compound	symmetry	functional	atomic volume [Å^3/atom]
RuMoNb3	Cmcm	PET-OMat-S (machine-learned potential)	16.8
Ga2InSe3	C2/m	r²SCAN+D3(BJ)	26.3